Computed values

Interstitial Zn (Znᵢ) in Bi₃SbTe₆ (R3̄m, #166) (ordered phase of the alloy) was studied in r2SCAN+rVV10, where its Q_Bader(Zn), q = +2 equals 0.55 e and its Q_Bader(Zn), q = 0 equals 0.44 e.